crystal & space group & case & method & result \\
\hline
FeIrP & Amm2 & -3% biaxial strain in the (001) plane, other dimensions held & GGA-PBE & mean NN distance 2.223 Å; minimum distance from Ir to its nearest neighbors 2.225 Å; longest center-to-vertex distance in the Ir coordination polyhedron 3.064 Å \\
VWSe$_2$Te$_2$ & No. 187 & lattice fixed to that of TaWSe$_2$Te$_2$ & rev-vdW-DF2 & mean NN distance 2.638 Å; mean bond length between the V site and its 6 nearest neighbours 2.544 Å \\
WTiSe3Te & - & sheet & GGA-PBE & mean NN distance 2.588 Å; out-of-plane distance between the outermost atoms 3.528 Å; length of lattice vector a 3.442 Å; b lattice parameter 6.045 Å; mean bond length between the Ti site and its 6 nearest neighbours 2.619 Å \\
AgTlSe$_2$ & No. 119 & lattice fixed to that of AgTlTe$_2$ & r²SCAN & mean NN distance 2.913 Å; mean bond length between the Se site and its 2 nearest neighbours 2.691 Å \\
cubic perovskite CsCaF$_3$ & No. 221 & sheared by +2.25% between the [110] and [001] axes & GGA-PBEsol & mean NN distance 2.430 Å; minimum distance from F to its nearest neighbors 2.249 Å; longest center-to-vertex distance in the F coordination polyhedron 2.249 Å \\
Zr$_2$SSe$_2$Te & - & atomically thin sheet, +2% in-plane biaxial strain & GGA-PBEsol & mean NN distance 2.653 Å; out-of-plane distance between the outermost atoms 3.423 Å; minimum distance from Se to its nearest neighbors 2.658 Å; longest center-to-vertex distance in the Se coordination polyhedron 2.710 Å \\
Li$_{12}$Sc$_4$SO$_{11}$ & No. 38 & lattice fixed to that of Li$_{12}$Mn$_4$SO$_{11}$ & GGA-PBEsol & mean NN distance 1.895 Å; mean bond length between the Sc site and its 4 nearest neighbours 2.040 Å \\
Cd4InGaO6 & P2/m & - & GGA-PBEsol & mean NN distance 2.203 Å; mean bond length between the In site and its 2 nearest neighbours 2.232 Å \\
LuTiO$_2$S & No. 123 & lattice fixed to that of PrTiO$_2$S & GGA-PBE & mean NN distance 2.233 Å; mean bond length between the Lu site and its 12 nearest neighbours 3.014 Å \\
SnSSe & No. 187 & lattice fixed to that of TiSSe & PBE+D3(BJ) & mean NN distance 2.632 Å; mean bond length between the Sn site and its 6 nearest neighbours 2.632 Å \\
SrLaGaO$_4$ & No. 107 & (110) in-plane biaxial strain of +1.5%, no out-of-plane cell relaxation & GGA-PBEsol & mean NN distance 2.129 Å; minimum distance from O to its nearest neighbors 1.942 Å; longest center-to-vertex distance in the O coordination polyhedron 2.438 Å \\
AsSbSTe2 & - & sheet & DFT-LDA & mean NN distance 2.760 Å; out-of-plane distance between the outermost atoms 6.838 Å; length of lattice vector a 3.955 Å; mean bond length between the As site and its 6 nearest neighbours 2.856 Å \\